Computed values

silicon-rich hydrogenated amorphous silicon nitride (SiN:H) with 13% H (modelled as Si52N56H16), one Ar atom / transition-state theory on rev-vdW-DF2 on r2SCAN+rVV10 geometries (remark: not checked against measurements; the glass is a bond-switching model; uncertain by an order of magnitude or more; a real film may be far more permeable) / decadic logarithm of the gas permeability coefficient in mol/(m s Pa), low-concentration limit, 25 °C, median of 5 model cells -104.5 / decadic logarithm of the gas permeability coefficient in mol/(m s Pa), low-concentration limit, 200 °C, median of 5 model cells -71.1 / decadic logarithm of the gas permeability coefficient in mol/(m s Pa), low-concentration limit, 400 °C, median of 5 model cells -54.2